DFT results

Within PET-OMat-S (machine-learned potential), I1 O6 Sc1 Sn1 (P312, #149) (+2.4% biaxial strain parallel to (0001)) is found to have a mean atomic volume of 15 Å3/atom.